Calculated properties

Ti₂In₅ in P4/mbm, Ag substitutional on Ti, 1 in 8 by HSE06 → mean density of states in a window of roughly ±0.4 eV centred on EF 0.476 states/eV per atom
Ca₂Ni₃CuSi₂ in P3m1, (112̄0) facet, 9.9 Å film by HSE12s → calculated energy band gap 0.0 eV
Fe₂PtNi₄ in Cm, (010) facet, 6.4 Å film by HSE06 → mean density of states in a window of roughly ±0.2 eV centred on EF 0.207 states/eV per atom, spin polarization ratio near the Fermi energy 16.49 %, largest local magnetic moment (spin contribution) 3.446 Bohr magnetons
W₃As₅Br in Cm, far pair by vdW-DF3-opt1 (remark: doubtful: it includes the strain energy of another functional's geometry) → pair interaction energy (negative = attractive) -0.262 eV
Be8Se5O3 in Cm by PBEsol → optical constant k at λ = 193 nm 1.883, polarization-averaged long-wavelength refractive index 2.439
Ta4W3 in I4/mmm, neutral W vacancy (next to 8 Ta), 35-atom cell by r²SCAN → mean density of states in a window of roughly ±0.4 eV centred on EF 0.822 states/eV per atom
IrRhZnSn in F4̄3m, (110) facet, 6.6 Å film by LDA (remark: doubtful: it includes the strain energy of another functional's geometry) → γ_surf 1.7 J m⁻²
Sn2Ge3C in Imm2, (100) surface, 9.7 Å film by PBEsol → mean density of states in a window of roughly ±0.2 eV centred on EF 0.269 states/eV per atom
MnRh3Ga2 in P-3m1, (11-20) surface, 4.2 Å film by HSEsol → mean density of states in a window of roughly ±0.2 eV centred on EF 0.349 states/eV per atom, spin polarization ratio near the Fermi energy -15.87 %, largest local magnetic moment (spin contribution) 4.281 Bohr magnetons
TaMoS₄ in R3m, Sb substitutional on Ta, 1 in 4 by r²SCAN (remark: doubtful) → mean density of states in a window of roughly ±0.4 eV centred on EF 0.228 states/eV per atom
LiTlZnSe₂ in P3m1, As substitutional on Se (next to 1 Li and 3 Zn), 1 in 12 by vdW-DF3-opt1 → calculated width of the largest electronic gap close to EF 0.403 eV, calculated HOMO-LUMO gap 0.000 eV
Au₂SnBi in Pmmn, (100) facet, 4.4 Å film by HISS+SOC → calculated energy band gap 0.0 eV
Mg₄Y₅Ag in P4/mmm, Hf substitutional on Y (site 3 of 3), 1 in 20 by r²SCAN → substitution energy 1.2 eV
Pt₃PdNi₄ in P4mm, Cu substitutional on Ni (site 2 of 4), 12.5% Cu by r²SCAN → mean density of states in a window of roughly ±0.4 eV centred on EF 0.967 states/eV per atom, spin polarization ratio near the Fermi energy -52.93 %, total magnetic moment per cell 8.246 Bohr magnetons, largest local magnetic moment (spin contribution) 1.029 Bohr magnetons
β-K2SO4-type Ba₂SiO₄ by r²SCAN-L → calculated width of the largest electronic gap close to EF 5.006 eV, calculated HOMO-LUMO gap 5.006 eV
CuP₂BiSe₆ in R3̄, freestanding sheet, 2 layers by r²SCAN+rVV10 → E_vac − E_VBM 5.7 eV